Q: What does HSE06 on r2SCAN geometries give for a Ga atom (bonded to 4 O; 3.16 Å from the defect) at interstitial H (charge +1; as a hydroxyl; nearest metals Ga at 2.4 Å, Zn at 2.5 Å, Ga at 3.2 Å, In at 3.3 Å and In at 3.6 Å) in amorphous In-Ga-Zn-O (In:Ga:Zn = 1:1:2) (remark: such values missed their lab check; a learned potential made the glass)?
A: The nuclear quadrupole coupling constant C_Q of ⁷¹Ga is 22.4 MHz.

Task: estimate the r²SCAN result for a Ga atom (bonded to 4 O; 3.20 Å from the defect) at an O vacancy holding one H (charge +1; as H on metal; the missing O was bonded to 1 Ga and 2 Zn; nearest metals Ga at 1.7 Å, Zn at 2.2 Å, Zn at 2.3 Å, Ga at 3.2 Å and Ga at 3.4 Å) in InGaZnO₄ (amorphous) (remark: such values missed their lab check; a learned potential made the glass).
Answer: nuclear quadrupole coupling constant C_Q of ⁷¹Ga -27.2 MHz and asymmetry parameter η of the electric field gradient tensor 0.17

Q: What does LAK on r2SCAN geometries give for a Ga atom (with a share of the trapped electrons; neighbours O at 1.88, 1.96 and 2.02 Å; nearest metal Ga at 2.51 Å; 1.89 Å from the defect) at an O vacancy (charge 0; the missing O was bonded to 3 Ga; nearest metals Ga at 1.2 Å, Ga at 1.9 Å, Ga at 2.5 Å, Ga at 3.3 Å and Ga at 3.4 Å) in amorphous Ga2O3 (remark: such values missed their lab check; a learned potential made the glass; includes a lasting rearrangement of the glass; the sign means little, as η is near 1)?
A: The nuclear quadrupole coupling constant C_Q of ⁷¹Ga is -31.0 MHz and the asymmetry parameter η of the electric field gradient tensor is 0.99.

Q: What does r2SCAN with semicore states give for a Ga atom (bonded to 5 O at 1.90 to 2.02 Å) in amorphous In-Ga-Zn-O (In:Ga:Zn = 1:2:1) (quenched structure 4, no defects) (remark: such values missed their lab check; a learned potential made the glass)?
A: The nuclear quadrupole coupling constant C_Q of ⁷¹Ga is -15.2 MHz.

Q: What does r²SCAN give for a Ga atom (with a share of the trapped electrons; neighbours O at 1.82, 1.88 and 1.91 Å; nearest metal Ga at 2.63 Å; 1.57 Å from the defect) at an O vacancy (charge 0; the missing O was bonded to 1 In and 2 Ga; nearest metals Ga at 1.6 Å, Ga at 1.7 Å, In at 2.0 Å, Ga at 3.0 Å and Ga at 3.3 Å) in amorphous In-Ga-Zn-O (In:Ga:Zn = 1:4:1) (remark: such values missed their lab check; a learned potential made the glass; the sign means little, as η is near 1)?
A: The nuclear quadrupole coupling constant C_Q of ⁷¹Ga is 15.4 MHz and the asymmetry parameter η of the electric field gradient tensor is 1.

Task: estimate the LAK on r2SCAN geometries result for a Ga atom (bonded to 5 O; 3.94 Å from the defect) at interstitial H (charge -1; as H on metal; nearest metals Ga at 1.7 Å, Ga at 1.8 Å, Ga at 2.3 Å, Ga at 2.8 Å and In at 3.3 Å) in amorphous In-Ga oxide (In:Ga = 1:5) (remark: such values missed their lab check; a learned potential made the glass; usually not the lowest form at this charge).
Answer: nuclear quadrupole coupling constant C_Q of ⁷¹Ga 16.8 MHz

Q: What does LAK on r2SCAN geometries give for a Ga atom (bonded to 4 O; 3.14 Å from the defect) at an O vacancy holding one H (charge -1; as H on metal; the missing O was bonded to 2 Ga and 1 Zn; nearest metals Ga at 1.3 Å, Ga at 2.0 Å, Zn at 2.1 Å, Ga at 3.1 Å and Ga at 3.3 Å) in amorphous oxide of Ga and Zn in the atomic ratio 2:1 (remark: such values missed their lab check; a learned potential made the glass; metals trap two of the electrons, and in HSE06 such forms are almost never as stable as charge +1)?
A: The nuclear quadrupole coupling constant C_Q of ⁷¹Ga is -8.3 MHz.

Task: estimate the r²SCAN result for a Ga atom (bonded to 5 O; 3.97 Å from the defect) at an O vacancy (charge 0; the missing O was bonded to 1 In and 2 Ga; nearest metals Ga at 1.7 Å, Ga at 1.7 Å, In at 2.5 Å, In at 2.9 Å and Ga at 3.2 Å) in amorphous oxide of In and Ga in the atomic ratio 1:1 (remark: such values missed their lab check; a learned potential made the glass).
Answer: nuclear quadrupole coupling constant C_Q of ⁷¹Ga -22.4 MHz and asymmetry parameter η of the electric field gradient tensor 0.54

Task: estimate the r2SCAN with semicore states result for a Ga atom (bonded to 4 O at 1.79 to 1.88 Å) in amorphous In-Ga-Zn-O (In:Ga:Zn = 1:3:2) (quenched structure 3, no defects) (remark: such values missed their lab check; a learned potential made the glass; the sign means little, as η is near 1).
Answer: nuclear quadrupole coupling constant C_Q of ⁷¹Ga -17.9 MHz

Q: What does r2SCAN with semicore states give for a Ga atom (bonded to 4 O at 1.85 to 2.00 Å) in amorphous In-Ga-Zn oxide (In:Ga:Zn = 2:1:1) (defect-free, quenched sample 6) (remark: such values missed their lab check; a learned potential made the glass)?
A: The nuclear quadrupole coupling constant C_Q of ⁷¹Ga is 23.2 MHz.

Task: estimate the HSE06 on r2SCAN geometries result for a Ga atom (bonded to 4 O; 2.94 Å from the defect) at an O vacancy holding one H (charge -1; as H on metal; the missing O was bonded to 4 Ga; nearest metals Ga at 1.7 Å, Ga at 2.0 Å, Ga at 2.2 Å, Ga at 2.2 Å and Ga at 3.3 Å) in amorphous In-Ga oxide (In:Ga = 1:2) (remark: such values missed their lab check; a learned potential made the glass; it may ionize in a larger cell; metals trap two of the electrons, and in HSE06 such forms are almost never as stable as charge +1).
Answer: nuclear quadrupole coupling constant C_Q of ⁷¹Ga 7.6 MHz

Q: What does r2SCAN with semicore states give for a Ga atom (bonded to 5 O at 1.84 to 2.34 Å) in amorphous In-Ga-Zn-O (In:Ga:Zn = 1:3:6) (quenched structure 1, no defects) (remark: such values missed their lab check; a learned potential made the glass; the sign means little, as η is near 1)?
A: The nuclear quadrupole coupling constant C_Q of ⁷¹Ga is -22.4 MHz.